First-principles data

| crystal | space group | method | remark | E_f [eV atom⁻¹] |
|---|---|---|---|---|
| Ti2WC2Si | P63mc | hybrid DFT (HSE06) | doubtful: it includes the strain energy of another functional's geometry | -0.69 |
| AgY2Mg | Fm-3m | PBEsol+SOC | - | -0.16 |
| SrBa3I4Br4 | Pm | DFT (PBEsol) | - | -2.22 |
| In2GaZnAu4Sr2 | C222 | MACE-MPA-0 (machine-learned potential) | - | -0.54 |
| V6C3N2 | C2/m | DFT (PBEsol) | - | -0.88 |
| Na2SiSO6 | R3 | RPA@r2SCAN | - | -1.88 |
| Ir2Sc3Mg | P4/mmm | SCAN | - | -0.86 |
| RhW | Pmma | r2SCAN+D3(BJ) | - | -0.15 |
| Mg4K2Cs2SbAs3 | I4mm | DFT (LDA) | - | -0.69 |
| ZnCu2Au | I4/mmm | rev-vdW-DF2 | doubtful: it includes the strain energy of another functional's geometry | -0.12 |
| Zr6GaSi | Pm-3 | DFT (r2SCAN) | - | -0.35 |
| Ni2CaSrC2 | Fmmm | revTPSS | doubtful: it includes the strain energy of another functional's geometry | 0.12 |
| NiPdIrTa | I-4m2 | optB86b-vdW | - | -0.45 |
| TaCo2P2 | P-3m1 | PET-OMat-S (machine-learned potential) | - | -0.66 |
| In5RuLu | P4/mmm | WC | - | -0.24 |
| Ga3BN4 | P-43m | DFT (LDA) | - | -0.72 |
| TiNbCoAl5 | P4/mmm | DFT (LDA) | doubtful: it includes the strain energy of another functional's geometry | -0.29 |
| L10 PtPd | P4/mmm | RPA@PBEsol | doubtful: it includes the strain energy of another functional's geometry | 0.02 |
| NiIrMo2 | Pmmm | DFT (r2SCAN) | - | -0.14 |
| In4Se3 | R-3m | DFT (LDA) | - | -0.41 |
| Ra2Rb2O3 | C2/m | r2SCAN+D4 | - | -1.92 |
| Ba2P | Fm-3m | rSCAN | - | -0.98 |
| Ta2WIr | Fm-3m | rSCAN | doubtful: it includes the strain energy of another functional's geometry | -0.35 |
| Ni4Nb | I4/m | SCAN+rVV10 | - | -0.18 |